Q: What does PW6B95-D3(BJ)//ωB97X-D3(BJ) give for the gas-phase reaction Ru(cyclo[CHCHCHCHN])(EtCp) + C6H5OH → Ru(OC6H5)(cyclo[CHCHCHCHN]) + EtCpH (second reactant: a molecular model of a phenolic hydroxyl; surface modeled: an oxidised carbon mask, or a resist; EtCpH: 1-ethylcyclopentadiene) (remark: not checked against measurements; the new group bends back onto the metal, which a surface may not allow)?
A: The 298 K reaction enthalpy is 234.1 kJ mol⁻¹.

Q: What does ωB97M-V//ωB97X-D3(BJ) give for the gas-phase reaction TaF5 + HBr → TaBrF4 + HF (remark: this method missed its lab check on transition metals' reaction enthalpies)?
A: The 298 K reaction enthalpy is 38.1 kJ mol⁻¹, the reaction Gibbs energy ΔrG at 100 °C and 1 bar is 36.4 kJ mol⁻¹, the reaction Gibbs energy ΔrG at 200 °C and 1 bar is 36.1 kJ mol⁻¹, the reaction Gibbs energy ΔrG at 300 °C and 1 bar is 35.7 kJ mol⁻¹ and the reaction Gibbs energy ΔrG at 400 °C and 1 bar is 35.4 kJ mol⁻¹.

Task: estimate the r²SCAN-D4//ωB97X-D3(BJ) result for the exchange reaction InF3(g) + SnCl4(g) → InClF2(g) + SnCl3F(g) (remark: not checked against measurements).
Answer: 298 K reaction enthalpy -31.5 kJ mol⁻¹

Q: What does r²SCAN-D4//ωB97X-D3(BJ) give for the gas-phase reaction WF6 + HBr → WBrF5 + HF (remark: the same calculation in ωB97M-V missed its lab check on transition metals' reaction enthalpies)?
A: The 298 K reaction enthalpy is 45.8 kJ mol⁻¹.

Q: What does PBE0-D3(BJ)//ωB97X-D3(BJ) give for the gas-phase ligand metathesis Ta(N(CH3)2)5 + SiH2Cl2 → TaH(N(CH3)2)4 + SiHCl2N(CH3)2 (remark: not checked against measurements)?
A: The 298 K reaction enthalpy is -14.3 kJ mol⁻¹.

Task: estimate the ωB97M-V//ωB97X-D3(BJ) result for V(N(CH3)2)4(g) + N2H4(g) → V(N(CH3)2)3(NH2NH)(g) + HN(CH3)2(g) (remark: this method missed its lab check on transition metals' reaction enthalpies).
Answer: 298 K reaction enthalpy 0.9 kJ mol⁻¹, reaction Gibbs energy ΔrG at 100 °C and 1 bar -4.0 kJ mol⁻¹, reaction Gibbs energy ΔrG at 200 °C and 1 bar -5.8 kJ mol⁻¹, reaction Gibbs energy ΔrG at 300 °C and 1 bar -7.7 kJ mol⁻¹ and reaction Gibbs energy ΔrG at 400 °C and 1 bar -9.8 kJ mol⁻¹

Task: estimate the PW6B95-D3(BJ)//ωB97X-D3(BJ) result for the exchange reaction CoCl2(g) + SiH2Cl2(g) → CoHCl(g) + SiHCl3(g) (remark: not checked against measurements).
Answer: 298 K reaction enthalpy 63.7 kJ mol⁻¹

Task: estimate the PW6B95-D3(BJ)//ωB97X-D3(BJ) result for the gas-phase oxidative addition Ir(C2H4)Cp + HBr → IrH(C2H4)CpBr (remark: the same calculation in ωB97M-V missed its lab check on transition metals' reaction enthalpies).
Answer: 298 K reaction enthalpy -203.5 kJ mol⁻¹